Simulation summary

Crystal; Space group; Method; Volume magnetization μ_0M [T]; Degree of spin polarisation at the Fermi energy [%]
orthorhombic NbMnCoPt; Pmmm; DFT (r2SCAN); 0.60; -91
monoclinic CrV₂Te₄; Cm; DFT (r2SCAN); 0.54; 95